## trigonal SnSi5Ge6 (P3m1)
hybrid DFT (HSE06) results
theoretical gap between filled and empty levels: 0.077 eV

## rhombohedral NbSiC2 (R3m)
DFT-PBE results
density of states within about 0.4 eV of the Fermi level: 0.411 states/eV per atom

## orthorhombic W2S3Te (Pmn21)
PBE+D3(BJ) results
lowest optical phonon at the zone centre (negative if imaginary): 26.68 cm⁻¹

## (11-20)-oriented trigonal AlInSbAs surface (P3m1), 10.9 Å film
PBEsol0 results
ionization energy: 5.72 eV